Calculated properties

MgCo$_{3}$O$_{4}$ in Pm, monoclinic by SevenNet-l3i5 (machine-learned potential) → shear modulus (VRH average) 34.63 GPa, VRH Young's modulus 94.36 GPa
O3-NaCoO2 in R-3m by MACE-MPA-0 (machine-learned potential) → shear modulus (VRH average) 54.81 GPa, VRH Young's modulus 135.6 GPa, C$_{11}$ 182.3 GPa, C$_{12}$ 57.84 GPa, C$_{13}$ 44.63 GPa, C$_{33}$ 127.6 GPa
ordered Rb$_{0.2}$Cs$_{0.8}$I$_{0.6}$Br$_{0.4}$ in P4/mmm, tetragonal by PET-MAD-S 1.6+D3(BJ) (machine-learned potential) → shear modulus (VRH average) 9.57 GPa, VRH Young's modulus 23.31 GPa, C$_{11}$ 29.35 GPa, C$_{12}$ 5.67 GPa, C$_{13}$ 6.11 GPa, C$_{33}$ 29.62 GPa
In$_{3}$NP$_{2}$ in P3m1, trigonal by PET-OMat-S (machine-learned potential) → shear modulus (VRH average) 31.94 GPa, VRH Young's modulus 82.96 GPa, C$_{11}$ 112.5 GPa, C$_{12}$ 44.32 GPa, C$_{13}$ 41.71 GPa, C$_{33}$ 139.5 GPa
CdSe in F$\bar{4}$3m, cubic, on the lattice of CdS by Stillinger-Weber (force field) → shear modulus (VRH average) 34.78 GPa, VRH Young's modulus 89.85 GPa, C$_{11}$ 110.0 GPa, C$_{12}$ 52.91 GPa, C$_{44}$ 39.69 GPa; vs observed: CdSe (F-43m): Young's modulus = 53 GPa (film, on GaSb (211)B substrate, nanoindentation); unstrained CdSe (P63mc): shear modulus = 15 GPa (polycrystal, 298 K)
Li$_{4}$GeCS$_{6}$ in Cm, monoclinic by PBE → shear modulus (VRH average) 10.39 GPa, VRH Young's modulus 27.42 GPa, polycrystalline Poisson's ratio ν (Hill average) 0.320, speed of sound (longitudinal, polycrystalline) 4.352 km/s, transverse elastic wave velocity in the polycrystal 2.241 km/s
delta-TiN by GFN1-xTB (tight binding) → shear modulus (VRH average) 103.6 GPa, VRH Young's modulus 271.4 GPa, C$_{11}$ 377.0 GPa, C$_{12}$ 167.8 GPa, C$_{44}$ 103.0 GPa, polycrystalline Poisson's ratio ν (Hill average) 0.309; vs observed: shear modulus = 173 GPa (Brillouin scattering), Young's modulus = 350 GPa, C11 = 625 GPa (cubic), C12 = 165 GPa (cubic), C44 = 163 GPa (cubic), Poisson's ratio = 0.25
Al$_{3}$Pt in Pm$\bar{3}$m, cubic by MACE-MPA-0 (machine-learned potential) → shear modulus (VRH average) 25.83 GPa, VRH Young's modulus 73.00 GPa, C$_{11}$ 201.0 GPa, C$_{12}$ 109.0 GPa, C$_{44}$ 17.21 GPa, polycrystalline Poisson's ratio ν (Hill average) 0.413
YScInN3 in P3m1 by LDA → shear modulus (VRH average) 112.0 GPa, VRH Young's modulus 282.6 GPa, C$_{11}$ 374.5 GPa, C$_{12}$ 120.5 GPa, C$_{13}$ 108.2 GPa
Mg$_{2}$MnFeO$_{6}$ in P4/mmm, tetragonal by PET-OMat-S (machine-learned potential) → shear modulus (VRH average) 68.04 GPa, VRH Young's modulus 177.5 GPa, C$_{11}$ 239.9 GPa, C$_{12}$ 114.9 GPa, C$_{13}$ 90.74 GPa, C$_{33}$ 287.8 GPa
ordered Hg$_{0.5}$Zn$_{0.5}$S in P3m1, trigonal by PBEsol → shear modulus (VRH average) 22.40 GPa, VRH Young's modulus 60.42 GPa, C$_{11}$ 91.91 GPa, C$_{12}$ 51.05 GPa, C$_{13}$ 48.18 GPa
InGa3Al2Sb6 in P3m1 by MACE-MPA-0 (machine-learned potential) → shear modulus (VRH average) 23.60 GPa, VRH Young's modulus 60.86 GPa, C$_{11}$ 85.21 GPa, C$_{12}$ 31.87 GPa, C$_{13}$ 26.65 GPa, C$_{33}$ 93.48 GPa
Sn2GePb in Pm by PET-OMAD-S (machine-learned potential) → shear modulus (VRH average) 15.72 GPa, VRH Young's modulus 41.69 GPa, polycrystalline Poisson's ratio ν (Hill average) 0.326, speed of sound (longitudinal, polycrystalline) 3.064 km/s, transverse elastic wave velocity in the polycrystal 1.558 km/s, Debye characteristic temperature from elastic data 161.8 K
Hf2ZrTiN4 in P2/m by PET-OMat-S (machine-learned potential) → shear modulus (VRH average) 138.2 GPa, VRH Young's modulus 348.8 GPa, polycrystalline Poisson's ratio ν (Hill average) 0.262, speed of sound (longitudinal, polycrystalline) 6.516 km/s, transverse elastic wave velocity in the polycrystal 3.700 km/s, Debye characteristic temperature from elastic data 544.9 K
PbSnS2 in R-3m by LDA → shear modulus (VRH average) 36.67 GPa, VRH Young's modulus 92.58 GPa, C$_{11}$ 111.2 GPa, C$_{12}$ 32.00 GPa, C$_{13}$ 51.04 GPa, C$_{33}$ 94.15 GPa
KGeAsCl$_{2}$ in P$\bar{6}$m2, hexagonal by PET-OMat-S (machine-learned potential) → shear modulus (VRH average) 5.23 GPa, VRH Young's modulus 14.42 GPa, C$_{11}$ 25.64 GPa, C$_{12}$ 20.87 GPa, C$_{13}$ 9.41 GPa, C$_{33}$ 51.25 GPa